DFT results

Sb$_2$SeTe$_2$, 2D slab, isotropic in-plane strain of +2.4% by PET-OMat-S (machine-learned potential) => ΔE vs. the undeformed cell 7.830 meV per atom, avg. in-plane σ$_{2D}$ (tension > 0) 1.588 N/m
K2O [Fm-3m] by LDA => ρ 2.648 g/cc, mean distance to the closest neighbouring atom 2.677 Å, a 6.182 Å, average distance from the O site to its 8 nearest neighbors 2.677 Å [measured: density = 2.3 g/cm³ (298 K), a = 6.44 Å (fluorite, X-ray diffraction)]
tetragonal SrTiO$_3$ [I4/mcm, No. 140] by PBEsol (remark: doubtful: it includes the strain energy of another functional's geometry) => E$_{form}$ -3.23 eV/atom [measured: SrTiO3 (cubic, Pm-3m): formation enthalpy = -1670.7 kJ/mol (298 K)]
MgTiO$_3$ [R$\bar{3}$, No. 148], cell parameters taken from MgSnO$_3$ by PBEsol => mean distance to the closest neighbouring atom 1.949 Å, average distance from the Ti site to its 6 nearest neighbors 2.034 Å